InN4Sc2Y (I-4m2, tetragonal)
functional: DFT (PBE)
lattice constant a: 4.679 Å
lattice constant c: 9.337 Å
density: 5.681 g/cm³
mean distance to the nearest neighbour: 2.264 Å